Simulation summary

[r2SCAN+rVV10] RuGe [Pm-3m], (110) surface, 8.5 Å film (remark: doubtful: it includes the strain energy of another functional's geometry): surface energy per unit area = 1.67 J/m2
[DFT-r2SCAN] ordered Ta0.5Nb1.5O5 [No. 1]: orientationally averaged effective hole mass (harmonic average) = 4.075 m_0
[DFT-PBE] rh-diindium trioxide, (0001) slab, 4.9 Å film: ionization potential (IP) = 5.62 eV; vs experiment: In2O3 (Ia-3): ionisation energy 8.15 eV
[r2SCAN+rVV10] SnGe2Si3C6 [No. 189]: orientationally averaged effective hole mass (harmonic average) = 0.547 m_0, VRH shear modulus G = 47.69 GPa, E_VRH = 120.9 GPa, maximum zone-centre phonon frequency ω_max of the modelled cell = 1051 cm^-1, VRH Poisson's ratio = 0.268
[DFT-PBEsol] ordered Hf0.5Zr0.5O2 [No. 4], neutral vacancy on the oxygen sublattice (VO) (site 3 of 4), 24-atom cell: computed largest Eg near the Fermi energy = 2.868 eV, computed E_gap (HOMO-LUMO) = 0.623 eV
[DFT (LDA)] Bi3SbS2Te4 [No. 8], (010) slab, 6.3 Å film: average nearest-neighbor distance ⟨dNN⟩ = 2.730 angstrom, vertical distance between the film's topmost and bottommost nuclei = 6.942 angstrom, shortest interatomic contact = 2.359 angstrom
[r2SCAN+rVV10] VPt2Se6 [No. 12], freestanding sheet, 1 layer (remark: doubtful: the cell's symmetry or starting geometry may have kept it from a lower structure): electronic DOS in a window of about ±0.2 eV centered on the Fermi energy = 0.364 states/eV per atom, spin polarization near the Fermi level = 61.73 %, largest atomic spin magnetic moment = 1.398 Bohr magnetons
[optB86b-vdW] B2 nickel monoaluminide [No. 221], (110) slab, 4.0 Å film: electronic DOS in a window of about ±0.2 eV centered on the Fermi energy = 0.752 states/eV per atom
[DFT (LDA)] In5GaTe2Se4 [Cm], sheet, 1 layer: computed minimum direct energy gap = 1.020 eV
[RPBE] HfCoNiSi2 [No. 119], (100) slab, 7.4 Å film (remark: doubtful: the average over energy may be far from the value at the Fermi level itself, and can even change the other way): electronic DOS in a window of about ±0.2 eV centered on the Fermi energy = 0.724 states/eV per atom
[SevenNet-l3i5 (machine-learned potential)] BaSrHfZrO6 [No. 8]: energy of mixing ΔE_mix (reference states: BaSrHf2O6 and BaSrZr2O6, both in space group Imm2) = -0.253 meV atom⁻¹
[revPBE] WMoCuAl5 [No. 123], tantalum dopant on a molybdenum site (TaMo), 1 in 4 (remark: doubtful: it includes the strain energy of another functional's geometry): substitutional energy = 0.14 eV